Computed values

compound, space group, case, method, remark, specific surface energy [J m⁻²]
TiSe (titanium(II) selenide), "Pnma, #62", "(100) slab, 12.8 Å film", RPBE, doubtful: it includes the strain energy of another functional's geometry, 1.20
chalcopyrite copper thiogallate, -, "(110) slab, 9.4 Å film", PBEsol, -, 0.54
Re3Co, P63/mmc, "(10-10) surface, 4.6 Å film", LDA, -, 3.75
ZrN (zirconium(III) nitride), "P63/mmc, #194", "(10-10) slab, 8.3 Å film", LDA, doubtful: it includes the strain energy of another functional's geometry, 2.55
Sn2CGe, R3m, "(11-20) surface, 3.9 Å film", revPBE, doubtful: it includes the strain energy of another functional's geometry, 0.35
A7 elemental antimony, -, "(0001) slab, 3.7 Å film", LDA, doubtful: it includes the strain energy of another functional's geometry, 0.33
K4PtNiH4, "P4/mmm, #123", "(110) slab, 8.5 Å film", PET-OMat-S+D3(BJ) (machine-learned potential), -, 0.35
PtPdTe4, "P21/c, #14", "(001) slab, 13.3 Å film", PBEsol, -, 0.41
GaAlN2, "Pmn21, #31", "(100) slab, 9.4 Å film", MACE-MPA-0 (machine-learned potential), -, 1.81
rock-salt lead monotelluride, "Fm-3m, #225", "(001) slab, 6.4 Å film", PBEsol, -, 0.19
ZnZrO3, R3c, "(11-20) surface, 10.6 Å film", SevenNet-l3i5+D3(BJ) (machine-learned potential), -, 1.47
ZrSnSe4, "Imma, #74", "(110) slab, 5.4 Å film", PET-MAD-S 1.6 (machine-learned potential), -, 0.34
PdAu, "P-6m2, #187", "(11-20) slab, 7.0 Å film", PET-OMat-S (machine-learned potential), -, 1.21
HfPtSi2, "Pmn21, #31", "(010) slab, 22.8 Å film", PET-OMat-S (machine-learned potential), -, 1.61
MgSiSb2, Pna21, "(010) surface, 4.5 Å film", PBE, -, 0.38
CuAl7, "Cmmm, #65", "(010) slab, 17.3 Å film", EAM (force field), -, 1.06
GaAl4Sb5, R3m, "(11-20) surface, 8.7 Å film", BLYP+D3, doubtful: it includes the strain energy of another functional's geometry, 0.70
Mg5ZnO6, "C2/m, #12", "(100) slab, 12.7 Å film", rigid-ion Morse (force field), -, 1.10
InTe (indium(II) telluride), "C2/m, #12", "(110) slab, 8.3 Å film", PW91, doubtful: it includes the strain energy of another functional's geometry, 0.07
NbWSi4, "P21/m, #11", "(010) slab, 4.6 Å film", PBE, doubtful: it includes the strain energy of another functional's geometry, 2.09
MoSi3C4, "P3m1, #156", "(11-20) slab, 6.2 Å film", PBE, -, 2.20
Ti2Pt2GeSi, R3m, "(11-20) surface, 6.2 Å film", PBEsol, -, 2.22
GeSiO4, "Cmmm, #65", "(010) slab, 15.3 Å film", r2SCAN+rVV10, doubtful: it includes the strain energy of another functional's geometry, 1.60
L12 PdPt3, -, "(111) slab, 4.6 Å film", MACE-MPA-0 (machine-learned potential), -, 1.56